Simulation summary

amorphous HfO2 with a surface OH density of 6.7 nm⁻², N atom (bonded to 2 C and Hf, and to Hf of the surface) of intact adsorbed HfCp(NMe2)3, adsorbate coverage of 0.84 per nm²; r2SCAN+rVV10 (remark: one small patch, and a learned potential made the glass; at best metastable, as a reacted form is lower; a bond of the surface opens); minimum bond distance r_min(N–C): 1.47 Å; maximum bond distance r_max(N–C): 1.48 Å; N–Hf bond length: 2.30 Å; N(adsorbate)-Hf(surface) bond distance: 2.33 Å; height above the topmost non-hydrogen atom of the adsorbate-free surface: 0.8 Å